Computed values

Q: What does optB88-vdW//rev-vdW-DF2 give for MoBr₄* → MoBr₃* + Br* on Mo(110) precovered with 5.3 I/nm² (1.12 nm² cell) (remark: the same calculation in rev-vdW-DF2 missed its lab check on clean surfaces' barriers; the barrier may be too high, as the path starts above the reactants' lowest state; the layer rearranges into a higher form than its reference, and a lower one may exist; the barrier may be too low, as DFT didn't follow the whole path)?
A: The transition-state level on the energy profile, with the gas-phase reactant as zero is -1.78 eV.

Task: estimate the RPBE//rev-vdW-DF2 result for the dissociation step N₂H₄(ad) → 2 NH₂(ad) on Ru(0001) initially covered with 2.5 × 10¹⁴ acac per cm² (1.59 nm² cell, acac: acetylacetonate) (remark: any barrier to entering the layer is left out).
Answer: transition-state level on the energy profile, with the gas-phase reactant as zero -0.40 eV

Q: What does RPBE//rev-vdW-DF2 give for SiH₄* dissociation into SiH₃* + H* on the Rh(111) surface at an acac coverage of 1.3 nm⁻² (1.57 nm² cell, acac: acetylacetonate) (remark: the path may rise further; only an estimate, as no saddle converged; further bonds break past the saddle)?
A: The transition-state level on the energy profile, with the gas-phase reactant as zero is 0.16 eV.